r2SCAN predicts that an O atom (bonded to 1 In, 1 Ga and 2 Zn; 3.35 Å from the defect) at interstitial H (charge +1; as a hydroxyl; nearest metals Ga at 2.3 Å, Ga at 2.6 Å, In at 2.8 Å, Zn at 2.9 Å and In at 3.0 Å) in amorphous InGaZnO<sub>4</sub> cooled from the melt at 3 K/ps (remark: such values missed their lab check; a learned potential made the glass; includes a lasting rearrangement of the glass) has a nuclear quadrupole coupling constant C_Q of ¹⁷O of -2.16 MHz and an electric field gradient asymmetry parameter of 0.58.

r²SCAN+rVV10 predicts that SiMe4 adsorbed on bare bixbyite In2O3(111) (0.56 intact molecules per nm²) (remark: not checked against measurements) has an adsorption energy (negative if bound) of -0.73 eV.

DD-r²SCAN + one-dimensional multiphonon theory with HSE06 coupling predicts that a Zr substitutional (Zr<sub>C</sub>) in C (space group Fd-3m) (overall spin moment 0 μB when the defect charge is 0, 1 μB when it is -1) (remark: such values missed their lab check badly, and real capture can be far faster) has a direct non-radiative multiphonon capture cross-section for electrons at room temperature, defect initially in charge state 0 of 6.5e-15 cm².

PBEsol on r²SCAN geometries predicts that Ag on N's site in TaN (space group P-62m) (rich limits set by the pure elements or spontaneous vacancies, ignoring other compounds) (remark: not checked against measurements; may not be converged with the cell's size) has a defect formation energy of dissolved Ag, Ta-rich chemical potentials, bulk Ag reference of 7.48 eV and a defect formation energy of dissolved Ag, N-rich chemical potentials, bulk Ag reference of 10.17 eV.

RPBE at r²SCAN's lattice gives a F–Si defect pair (F<sub>O</sub>–Si<sub>Y</sub>) in C-type Y<sub>2</sub>O<sub>3</sub> (charge -1, C1 symmetry, local vibrational mode: the highest of 2, mainly a stretch of O-Si) (remark: its lab check passed, but had no case like this) a harmonic wavenumber of 725 cm^-1.

r²SCAN+rVV10 on r²SCAN geometries predicts that an extra rhodium atom in amorphous SiOₓ where x = 1.5 (charge +2, Fermi level at the gap centre, ⟨lowest-energy site⟩ averaged over the simulation cells) (remark: not checked against measurements; the glass is a bond-switching model; the glass settled further in some cells; charge or spin leaves the guest in some cells) has an insertion energy relative to bulk Rh of 3.88 eV and an E<sub>sol</sub> (ref. free Rh atom) of -1.91 eV.

LDA predicts that the antipolar Pbca phase of HfO<sub>2</sub> with Mg substituted on 3.12% of the cation sites and 1.56% of the O sites vacant for charge compensation (in-plane cell vectors of the polar phase's (001) plane scaled by +2% biaxial strain, own orientation of lowest energy, one special quasi-random Hf<sub>31</sub>MgO<sub>63</sub> cell) (remark: not checked against measurements) has an energy relative to the polar orthorhombic Pca2_1 film of -27.8 meV per formula unit.

LAK with a full core hole on r²SCAN geometries predicts that the O atom (of those within 4 Å) whose 1s level changes most at an O vacancy (charge +2) in a-InZnO (In:Zn = 5:1) (remark: such values missed their lab check; a learned potential made the glass; some sites aren't minima in HSE06; some sites include a lasting rearrangement of the glass) has an average O K-edge XAS onset for the 8 atoms with 3 In and 1 Zn nearest neighbors (σ<sub>abs</sub> = 0.25 Mb, 1 eV broadening, calibrated against the measured peak of ZnO) of 531.27 eV, a mean O K-edge absorption onset over the 13 sites bonded to 4 In (cross-section threshold 0.25 Mb, 1 eV broadening, calibrated to the measured ZnO peak) of 531.26 eV, a center of gravity of the O K-edge absorption from 528 to 548 eV (mean of 34 sites, 1 eV broadening, energy scale calibrated to the measured ZnO peak) of 538.15 eV, an O K-edge absorption centroid (528–548 eV, 1 eV broadening, calibrated to the measured ZnO peak, minimum over 34 sites) of 537.57 eV, a center of gravity of the O K-edge absorption spectrum between 528 and 548 eV (broadened by 1 eV, calibrated against the measured peak of ZnO, highest of 34 sites) of 538.64 eV and a 1-standard-deviation spread in the center of gravity of the O K-edge absorption spectrum over 34 sites of 0.25 eV.

r²SCAN+rVV10 on rescaled rev-vdW-DF2 geometries predicts that outward migration of nitrogen at the Al/Ir-terminated (110) surface of IrAl (subsurface (up to 2.15 Å deep) → surface, most stable site of each, for the weakest-bound N at 5.9 atoms/nm² (3/cell), others still adsorbed) (remark: not checked against measurements; the layer reconstructs the surface, and other reconstructions may be lower; a lower route may have been missed; the saddle leads to a state with another adatom moved) has an overall activation barrier E<sub>a</sub> (not ZPE-corrected) of 0.89 eV.

r²SCAN+rVV10 predicts that a surface O atom (bonded to H and Ga, and to Zn of the adsorbate; donating an H bond to O; level with the adsorbate-free surface's top heavy atom; one of 3 alike) beside the adsorbed product of the step O-H* + ZnEt2 → O-ZnEt* + C2H6 on GaN(0001) surface with 3/4 of the topmost Ga atoms terminated by OH and the remaining 1/4 by H<sub>2</sub>O (adsorption density 0.95 nm⁻²) (remark: the slab has an unscreened polarization field; the surface is metastable, as it has a lower form; the product may have lower forms) has an oxygen–hydrogen bond length of 0.98 Å, an oxygen–gallium bond length of 1.86 Å, a d(O–Zn_ads) of 2.10 Å and a donated H-bond length (H···O) of 1.92 Å.

LAK on r²SCAN geometries gives a Zn atom (neighbours O at 1.88, 1.89 and 1.95 Å; nearest metal Ga at 2.95 Å; 2.3 Å from the defect) at an O vacancy (charge +2; the missing O was bonded to 1 Ga and 3 Zn; nearest metals Zn at 2.2 Å, Zn at 2.3 Å, Zn at 2.3 Å, Ga at 2.7 Å and Zn at 3.2 Å) in non-crystalline In–Ga–Zn oxide with [In]:[Ga]:[Zn] = 1:1:2 (remark: such values missed their lab check; a learned potential made the glass) a zinc-67 quadrupolar coupling C_Q of 54.4 MHz and an electric field gradient asymmetry parameter of 0.16.

r2SCAN predicts that Sn substituting for Al at the coincidence interface of Al-terminated θ-CuAl<sub>2</sub>(001) with TiN(001) (Γ = 1/0.72 atoms/nm², 1:4 interface supercell, twisted by 0°, TiN lattice strained 0.3% and 0.3%) (remark: not checked against measurements; an idealized interface, with no sites tried inside the TiN; the solute relaxes over 1 Å off that site) has an E<sub>seg</sub> at the most stable segregation site, relative to a substitutional site in bulk CuAl<sub>2</sub> (negative if bound) of 0.16 eV.

ωB97X-D3(BJ) gives the transition state for the gas-phase ligand-exchange reaction ReF<sub>6</sub> + Zn(C<sub>2</sub>H<sub>5</sub>)<sub>2</sub> → Re(C<sub>2</sub>H<sub>5</sub>)F<sub>5</sub> + Zn(C<sub>2</sub>H<sub>5</sub>)F (reaction path with 2S+1 = 2) a distance between the Zn and F atoms of the bond being made of 2.71 Å and a MBO of the forming Zn–F bond of 0.03.

TASK on r²SCAN+rVV10 geometries gives an MFM capacitor at 0 V (ferroelectric: tetragonal P4mm PbZr<sub>0.5</sub>Ti<sub>0.5</sub>O<sub>3</sub> (001), both electrodes: Rh (001)) (16 cation planes thick, ending in (Zr,Ti)O2 below and PbO above, ordered alloy, fcc Rh strained to fit the film, single domain, polarized toward the top interface) (remark: the same calculation in HSE06 missed its lab check; the electrode is strained by up to 6.0%) an electron barrier height for polarization directed away from the interface of 1.80 eV, an electron SBH at the interface on the head side of the polarization vector of 1.44 eV, a hole Schottky barrier height with polarization pointing away from the interface of 1.61 eV and a φ<sub>Bp</sub> at the interface where P points from the film into the electrode of 1.97 eV.

PBEsol on r²SCAN geometries predicts that an Pt atom dissolved interstitially in amorphous Pd<sub>80</sub>Si<sub>20</sub> (initially placed in the largest voids and relaxed, averaged over sites) (remark: not checked against measurements; a learned potential made the glass) has an insertion energy relative to bulk Pt of 0.45 eV.

binary-encounter-Bethe (BEB) theory on G0W0 levels//ωB97X-D3(BJ) gives gaseous SnF4 (name: tin tetrafluoride) (remark: this method missed its lab check) a total electron-impact ionization cross section at the peak of 7.44 Å².